Simulation summary

formula & symmetry & system & functional & remark & formation energy [eV] \\
\hline
PtHf3S8 & - & neutral vacancy on the sulfur sublattice (VS) (site 1 of 4) in a sheet, 36-atom cell, from the pure elements & r²SCAN & - & 1.9 \\
SnHf2Se5Te & Cm & neutral native tin interstitial (Sn_i), 27-atom cell, from the pure elements & rVV10 & - & -0.1 \\
Cu6MgO8 & Fm-3m & neutral native magnesium interstitial (Mg_i), 30-atom cell, from the pure elements & GGA-PBEsol & - & -1.2 \\
Al3Cu2RhZr3 & P31m & neutral vacancy on the aluminum sublattice (VAl), 27-atom cell, from the pure elements & GGA-PBEsol & - & 3.1 \\
Cu8AgNiPt2 & P2/m & neutral copper on the platinum site (CuPt), 24-atom cell, from the pure elements & r2SCAN+SOC & doubtful: it includes the strain energy of another functional's geometry & 0.4 \\
RuAsP & P2/m & neutral ruthenium on the arsenic site (RuAs), 24-atom cell, from the pure elements & HSE & doubtful: it includes the strain energy of another functional's geometry & 4.0 \\
HfTiN & P3m1 & neutral Hf vacancy, 27-atom cell, from the pure elements & HSE & doubtful: it includes the strain energy of another functional's geometry & 3.8 \\
Al5CoY & P4/mmm & neutral vacancy on the yttrium sublattice (VY), 28-atom cell, from the pure elements & HSE & doubtful: it includes the strain energy of another functional's geometry & 3.2 \\
Ir3Pt & P4/mmm & neutral Ir vacancy (next to 12 Ir), 48-atom cell, Ir-rich & r²SCAN & - & 1.7 \\
Li2AgBiCl6 & R3 & neutral Cl vacancy (site 1 of 2), 30-atom cell, from the pure elements & r2SCAN+D3(BJ) & doubtful: it includes the strain energy of another functional's geometry & 3.2 \\
BiCoAsO5 & P-1 & neutral cobalt on the arsenic site (CoAs), 32-atom cell, from the pure elements & r²SCAN & - & 2.4 \\
CrTa2C3 & P-3m1 & neutral chromium on the tantalum site (CrTa) (site 1 of 3), 48-atom cell, from the pure elements & GGA-PBEsol & doubtful & 1.8 \\
Zn5Ag2Ir & C2/m & neutral vacancy on the silver sublattice (VAg), 32-atom cell, from the pure elements & GGA-PBEsol & - & 0.7 \\
Si2GeSn & Ama2 & neutral Si vacancy (next to 1 Ge and 3 Si), 32-atom cell, from the pure elements & r²SCAN & doubtful: a label or description may not fit the structure that was computed & -0.2 \\
GaYLa2N & P4/mmm & neutral gallium on the lanthanum site (GaLa), 30-atom cell, from the pure elements & PET-MAD-S 1.6 (machine-learned potential) & doubtful: the cell's symmetry or starting geometry may have kept it from a lower structure & 1.3 \\
Ir2La7Te2 & Imm2 & neutral tellurium on the iridium site (TeIr), 33-atom cell, from the pure elements & GGA-PBEsol & - & -1.1 \\
Sc6NiGa2 & P-62m & neutral Sc interstitial, 27-atom cell, from the pure elements & HSE & doubtful: it includes the strain energy of another functional's geometry & 1.6 \\
Ga8AsSb7 & Amm2 & neutral As-on-Sb antisite (site 3 of 4), 32-atom cell, from the pure elements & HSE & doubtful: it includes the strain energy of another functional's geometry & -0.3 \\
In8N5P3 & Pm & neutral vacancy on the indium sublattice (VIn) (site 2 of 8), 32-atom cell, from the pure elements & GGA-PBEsol & doubtful: a label or description may not fit the structure that was computed & 2.5 \\
Ga6AlAs6Sb & R3m & neutral As-on-Ga antisite (site 3 of 6), 42-atom cell, from the pure elements & r²SCAN & doubtful: it includes the strain energy of another functional's geometry & 2.3 \\
GaZr4N3 & P6_3/mmc & neutral vacancy on the zirconium sublattice (VZr) (3-fold site), 48-atom cell, from the pure elements & GGA-PBEsol & - & 3.9 \\
La2PdNi3As4 & P-4m2 & neutral As-on-Ni antisite (4-fold site), 30-atom cell, from the pure elements & SevenNet-l3i5 (machine-learned potential) & - & 1.0 \\
ErPd2In & Fm-3m & neutral In-on-Pd antisite, 32-atom cell, from the pure elements & r²SCAN & doubtful: it includes the strain energy of another functional's geometry & 1.5 \\
TiHf5C2N4 & P-3m1 & neutral vacancy on the hafnium sublattice (VHf) (site 3 of 3), 36-atom cell, from the pure elements & r²SCAN & - & 1.7 \\
InRhRuTi & F-43m & neutral titanium on the indium site (TiIn), 32-atom cell, from the pure elements & GGA-PBEsol & - & -0.9 \\
ordered In0.5Al0.5P & Pmm2 & neutral vacancy on the phosphorus sublattice (VP) (site 3 of 6), 24-atom cell, from the pure elements & r²SCAN & - & 3.6 \\
RuSr2LiO6 & Fm-3m & neutral vacancy on the strontium sublattice (VSr), 40-atom cell, from the pure elements & r²SCAN & - & 8.6 \\
BiRh6Mg5 & C2/m & neutral magnesium on the rhodium site (MgRh) (8-fold site), 36-atom cell, from the pure elements & vdW-DF-C09 & doubtful: it includes the strain energy of another functional's geometry & 0.4 \\
ordered PtS0.2Se1.8 & P3m1 & neutral native selenium interstitial (Se_i), 45-atom cell, from the pure elements & r2SCAN-L & doubtful: it includes the strain energy of another functional's geometry & 2.3 \\
Al5PAs2Sb2 & R3m & neutral vacancy on the aluminum sublattice (VAl) (site 4 of 5), 70-atom cell, from the pure elements & DFT-LDA & doubtful: it includes the strain energy of another functional's geometry & 3.8 \\
K4BeAs2 & R-3m & neutral Be vacancy, 49-atom cell, from the pure elements & GGA-PBEsol & - & 1.1 \\
MnZnAsO & P4/nmm & neutral arsenic on the manganese site (AsMn), 32-atom cell, from the pure elements & WC & doubtful: it includes the strain energy of another functional's geometry & 2.3 \\